Calculated properties

At the HSE06 level, rubidium thulium double tungstate (RbTmW$_{2}$O$_{8}$) (P$\bar{3}$m1) (remark: 4f levels left out) shows a theoretical band gap of 6.28 eV. According to DD-RSH-CAM, NaAlSiO4 (P213) has a theoretical band gap of 9.60 eV. According to r2SCAN, Be32 Br1 Se31 (P$\bar{4}$3m) has a theoretical band gap of 0.00 eV. At the HSE06 level, Cr7RuN16 (P-6m2) shows a theoretical band gap of 0.00 eV. According to HSE06, Ge1 In2 O6 Zn1 (R3) has a theoretical band gap of 3.22 eV. According to HSE06, Cd1 Pr1 Rb1 Te3 (Cmcm) (remark: 4f levels left out) has a theoretical band gap of 2.11 eV. At the HSE06 level, Au1 Mo12 O48 Sc7 (P1) shows a theoretical band gap of 2.15 eV. At the r2SCAN level, PZT 20/80 (Pb$_{5}$ZrTi$_{4}$O$_{15}$) (Cmm2) shows a theoretical band gap of 2.30 eV. According to r2SCAN+rVV10, Al1 Cd1 Hf4 In10 (P4mm) has a theoretical band gap of 0.00 eV. At the HSE06 level, Mo3 N2 (C2/m) shows a theoretical band gap of 0.00 eV. At the G0W0 with spin-orbit coupling level, Bi4 O11 V2 (P2$_{1}$/c) shows a theoretical band gap of 3.90 eV. At the DD-r2SCANH with spin-orbit coupling level, Ba8CdSn7O16 (Cm) shows a theoretical band gap of 2.18 eV.